Computed values

[DD-PBE0 on HSE06 geometries] alpha-Al₂O₃ (space group R3̄c), oxygen divacancy (V_O–V_O), charge -1, spin 1/2, about Ci symmetry, nucleus: Al with 3 O at 1.88 to 2.06 Å, with the most spin, mean of 2 alike (remark: the isotropic part lacks core polarization): a_iso(²⁷Al) = 243 MHz, ²⁷Al anisotropic hyperfine constant b (A∥ = a + 2b) = 25.7 MHz